Formula; Space group; Theory; Calculated band gap E_g [eV]
SrPb3Mn4S4Br8; Pm; r2SCAN+U+rVV10; 3.06
Hf₂ReAl; Fm3̄m; r2SCAN; 0.00